crystal & space group & case & theory & result \\
\hline
VNi$_{2}$ & Cmcm, No. 63 & - & HSE & DOS within ~0.4 eV of E$_{F}$ 0.379 states/eV per atom; electron spin polarization in an energy window around E$_{F}$ -7.09 %; largest single-site spin moment (m$_{max}$) 0.598 Bohr magnetons \\
Ba$_{3}$Lu$_{2}$O$_{7}$ & I4/mmm, No. 139 & at 3 GPa & rev-vdW-DF2 & DOS within ~0.4 eV of E$_{F}$ 0.876 states/eV per atom \\
Co$_{4}$Si & I4/m, No. 87 & - & GGA-PBEsol & DOS within ~0.4 eV of E$_{F}$ 1.283 states/eV per atom; electron spin polarization in an energy window around E$_{F}$ -34.45 %; largest single-site spin moment (m$_{max}$) 1.112 Bohr magnetons \\
Pb$_{4}$S$_{3}$Se$_{3}$Te$_{2}$ & P3m1, No. 156 & - & LDA & DOS within ~0.4 eV of E$_{F}$ 0.562 states/eV per atom \\
Y$_{6}$Zn$_{3}$AlGa$_{2}$ & Immm, No. 71 & +3.6% uniaxial strain along [001] & vdW-DF-cx & DOS within ~0.4 eV of E$_{F}$ 0.658 states/eV per atom \\
Co2ZnPb & Immm & - & r²SCAN & DOS within ~0.4 eV of E$_{F}$ 0.787 states/eV per atom; electron spin polarization in an energy window around E$_{F}$ -39.20 %; highest Γ-point phonon frequency of the simulation cell 201.7 cm-1; largest single-site spin moment (m$_{max}$) 0.912 Bohr magnetons \\
La$_{4}$AsPBr$_{4}$ & C2/m, No. 12 & - & BEEF-vdW & DOS within ~0.4 eV of E$_{F}$ 0.424 states/eV per atom; E$_{mix}$ (ref. La$_{2}$PBr$_{2}$ and La$_{2}$AsBr$_{2}$, both P$\bar{3}$m1) 1.157 meV/atom \\
Ta4SbAs7 & P1 & - & r²SCAN & DOS within ~0.4 eV of E$_{F}$ 0.110 states/eV per atom; E$_{mix}$ (ref. TaAs$_{2}$ and TaSb$_{2}$, both C2/m) 18.23 meV/atom \\
CrNi$_{4}$ & I4/m, No. 87 & - & LDA & DOS within ~0.4 eV of E$_{F}$ 1.275 states/eV per atom \\
Sc$_{2}$InAl$_{3}$As$_{6}$ & Pm, No. 6 & - & r²SCAN & DOS within ~0.4 eV of E$_{F}$ 0.260 states/eV per atom \\
Zr$_{3}$Ti$_{6}$CN$_{2}$ & C2/m, No. 12 & +2.4% biaxial strain in the (001) plane & AM05 & DOS within ~0.4 eV of E$_{F}$ 0.741 states/eV per atom; strain-induced change in total energy 14.43 meV/atom; mean in-plane normal stress in the tension-positive convention 6.233 GPa \\
Y2CuAgSn & Pm & - & r2SCAN+D3(BJ)-ATM & DOS within ~0.4 eV of E$_{F}$ 0.622 states/eV per atom \\
MgPtCu$_{2}$ & P4/mmm, No. 123 & - & r²SCAN & DOS within ~0.4 eV of E$_{F}$ 0.213 states/eV per atom; highest Γ-point phonon frequency of the simulation cell 322.6 cm-1 \\
Sr$_{6}$Ag$_{3}$Al$_{2}$Sn & C2, No. 5 & - & GGA-PBEsol & DOS within ~0.4 eV of E$_{F}$ 0.774 states/eV per atom; highest Γ-point phonon frequency of the simulation cell 227.3 cm-1; E$_{mix}$ (ref. Sr$_{2}$AgAl and Sr$_{2}$AgSn, both Amm2) -1.021 meV/atom \\
W$_{3}$GeO$_{8}$ & Immm, No. 71 & - & LDA & DOS within ~0.4 eV of E$_{F}$ 0.343 states/eV per atom \\
antiperovskite La$_{3}$AlC & - & - & LDA (VWN) & DOS within ~0.4 eV of E$_{F}$ 0.854 states/eV per atom \\